Formula	Symmetry	Method	Surface energy [J/m2]
orthorhombic ScW2N4(310) surface	Pnnm	r2SCAN	1.80
monoclinic TaTe2I2(20-1) surface	C2/m	r2SCAN+rVV10	0.18